MoN₂ (molybdenum nitride) [P6̄m2], tellurium replacing nitrogen; r2SCAN, against HSE06's band edges; depth of the donor charge transition level from the CBM 0.06 eV; energy separation between the deepest defect level and the nearest band edge 0.06 eV
MgGeP2 [I-42d], Ga on Ge's site; r2SCAN, against HSE06's band edges; depth of the donor charge transition level from the CBM 2.00 eV; acceptor level above the VBM 0.10 eV; energy separation between the deepest defect level and the nearest band edge 0.10 eV
CdSnSb2 [I-42d], interstitial Ag; a hydrogen-like model (on r2SCAN+rVV10's band mass) (remark: a hydrogen-like estimate); depth of the donor charge transition level from the CBM 0.00 eV; energy separation between the deepest defect level and the nearest band edge 0.00 eV
Au₂(SeO₃)₂(SeO₄) [Cmc2₁], osmium replacing selenium; r2SCAN+rVV10, against HSE06's band edges; depth of the donor charge transition level from the CBM 0.55 eV; energy separation between the deepest defect level and the nearest band edge 0.57 eV; defect PL peak position 1.68 eV; classical capture barrier 1.69 eV
Cu₂GeTeS₂ [Imm2], titanium replacing copper; r2SCAN, against HSE06's band edges; depth of the donor charge transition level from the CBM 0.28 eV; energy separation between the deepest defect level and the nearest band edge 0.28 eV; defect PL peak position 0.29 eV; classical capture barrier 0.05 eV
Cu₂CdSnSeS₃ [Cm], nickel interstitial; r2SCAN, against HSE06's band edges; depth of the donor charge transition level from the CBM 0.38 eV; energy separation between the deepest defect level and the nearest band edge 0.38 eV
Ga₃SiCN₃ [Pm], nitrogen vacancy; r2SCAN, against HSE06's band edges; depth of the donor charge transition level from the CBM 1.03 eV; acceptor level above the VBM 3.07 eV; energy separation between the deepest defect level and the nearest band edge 1.03 eV
CdI2-type SiS₂, nickel interstitial; r2SCAN+rVV10, against HSE06's band edges; depth of the donor charge transition level from the CBM 0.78 eV; energy separation between the deepest defect level and the nearest band edge 0.78 eV
Zn₂VN₃ (zinc vanadium nitride) [Cmc2₁], gallium replacing zinc; a hydrogen-like model (on r2SCAN's band mass) (remark: a hydrogen-like estimate); depth of the donor charge transition level from the CBM 0.04 eV; energy separation between the deepest defect level and the nearest band edge 0.04 eV
M'-type YTaO₄, lead replacing yttrium; r2SCAN, against HSE06's band edges; depth of the donor charge transition level from the CBM 3.46 eV; acceptor level above the VBM 2.22 eV; energy separation between the deepest defect level and the nearest band edge 2.22 eV
Sc₂Se₃ (scandium selenide) [Fddd], silver interstitial; a hydrogen-like model (on r2SCAN's band mass) (remark: a hydrogen-like estimate); depth of the donor charge transition level from the CBM 0.02 eV; energy separation between the deepest defect level and the nearest band edge 0.02 eV
Al₄GeO₈ [C2/m], interstitial aluminum; r2SCAN, against HSE06's band edges; depth of the donor charge transition level from the CBM 1.28 eV; acceptor level above the VBM 4.66 eV; energy separation between the deepest defect level and the nearest band edge 2.26 eV
MgHgSi₂As₄ [I4̄], scandium replacing silicon; r2SCAN, against HSE06's band edges; depth of the donor charge transition level from the CBM 1.37 eV; acceptor level above the VBM 0.11 eV; energy separation between the deepest defect level and the nearest band edge 0.11 eV
Sn₄OF₆ [P2₁2₁2₁], hydrogen interstitial; r2SCAN, against HSE06's band edges; depth of the donor charge transition level from the CBM 1.65 eV; energy separation between the deepest defect level and the nearest band edge 1.65 eV; acceptor level above the VBM 2.30 eV; defect formation energy of interstitial hydrogen in the +1 charge state for EF at the top of the valence band -0.59 eV
Sr₄HfO₆ (strontium hafnium oxide) [R3̄c], zinc interstitial; r2SCAN, against HSE06's band edges; depth of the donor charge transition level from the CBM 2.01 eV; energy separation between the deepest defect level and the nearest band edge 2.01 eV
WO₃ (tungsten oxide) [P2₁/c], cobalt interstitial; r2SCAN, against HSE06's band edges; depth of the donor charge transition level from the CBM 0.39 eV; acceptor level above the VBM 2.91 eV; energy separation between the deepest defect level and the nearest band edge 1.30 eV
4H-SiC, rhodium replacing silicon; r2SCAN, against HSE06's band edges; depth of the donor charge transition level from the CBM 1.38 eV; acceptor level above the VBM 2.33 eV
Sn₃GeO₅ [P2₁], antimony replacing germanium; r2SCAN, against HSE06's band edges; depth of the donor charge transition level from the CBM 1.88 eV; acceptor level above the VBM 0.45 eV; energy separation between the deepest defect level and the nearest band edge 0.45 eV
CsNaTiO3 [Cmcm], interstitial H; r2SCAN, against HSE06's band edges; depth of the donor charge transition level from the CBM 1.14 eV; energy separation between the deepest defect level and the nearest band edge 1.14 eV; acceptor level above the VBM 4.03 eV; formation energy of interstitial H⁺ with the Fermi level at the valence band maximum (H₂ gas reference) -1.63 eV
Ca₅Ge₃O₁₁ [P1̄], lead replacing germanium; r2SCAN, against HSE06's band edges; depth of the donor charge transition level from the CBM 4.40 eV; acceptor level above the VBM 3.15 eV; energy separation between the deepest defect level and the nearest band edge 2.04 eV
Ga₂SiSe [I4̄2d], phosphorus interstitial; r2SCAN, against HSE06's band edges; depth of the donor charge transition level from the CBM 0.92 eV; acceptor level above the VBM 0.87 eV; energy separation between the deepest defect level and the nearest band edge 0.87 eV
Ag2SiSe3 [Cmc21], Bi on Se's site; r2SCAN+rVV10, against HSE06's band edges; depth of the donor charge transition level from the CBM 1.17 eV; acceptor level above the VBM 0.99 eV; energy separation between the deepest defect level and the nearest band edge 0.50 eV; defect PL peak position 0.68 eV; classical capture barrier 0.38 eV
M-fergusonite LuNbO₄, molybdenum replacing niobium; r2SCAN, against HSE06's band edges; depth of the donor charge transition level from the CBM 1.90 eV; acceptor level above the VBM 4.07 eV; energy separation between the deepest defect level and the nearest band edge 1.90 eV; defect PL peak position 2.42 eV; classical capture barrier 1.60 eV
Cu₂HgSnSe₂S₂ [C2], palladium interstitial; r2SCAN, against HSE06's band edges; depth of the donor charge transition level from the CBM 0.26 eV; energy separation between the deepest defect level and the nearest band edge 0.25 eV
LiNbO₂ (lithium niobium oxide) [P6₃/mmc], cobalt interstitial; r2SCAN, against HSE06's band edges; depth of the donor charge transition level from the CBM 0.74 eV; acceptor level above the VBM 1.90 eV; energy separation between the deepest defect level and the nearest band edge 0.74 eV
cubic SrTiO₃ [Pm3̄m], magnesium interstitial; a hydrogen-like model (on r2SCAN's band mass) (remark: a hydrogen-like estimate); depth of the donor charge transition level from the CBM 0.00 eV; energy separation between the deepest defect level and the nearest band edge 0.00 eV
Li₈TaNb₇O₂₄ (lithium tantalum niobium oxide) [R3], titanium replacing tantalum; r2SCAN, against HSE06's band edges; depth of the donor charge transition level from the CBM 3.79 eV; acceptor level above the VBM 1.24 eV; energy separation between the deepest defect level and the nearest band edge 1.24 eV
anosovite-type Ta₃N₅, fluorine interstitial; r2SCAN, against HSE06's band edges; depth of the donor charge transition level from the CBM 1.41 eV; acceptor level above the VBM 0.82 eV; energy separation between the deepest defect level and the nearest band edge 0.82 eV
Mg2GeSiN4 [Pmn21], Mn on Si's site; r2SCAN, against HSE06's band edges; depth of the donor charge transition level from the CBM 2.12 eV; acceptor level above the VBM 2.58 eV; energy separation between the deepest defect level and the nearest band edge 1.85 eV
Al₂SiTe [I4̄2d], iron interstitial; r2SCAN, against HSE06's band edges; depth of the donor charge transition level from the CBM 0.51 eV; energy separation between the deepest defect level and the nearest band edge 0.51 eV
SrPdTeO₆ [P312], tellurium-on-palladium antisite defect; r2SCAN, against HSE06's band edges; depth of the donor charge transition level from the CBM 0.99 eV; energy separation between the deepest defect level and the nearest band edge 0.99 eV
BaTi5O11 [P21/c], Lu on Ti's site; r2SCAN, against HSE06's band edges; depth of the donor charge transition level from the CBM 3.08 eV; acceptor level above the VBM 1.20 eV; energy separation between the deepest defect level and the nearest band edge 1.20 eV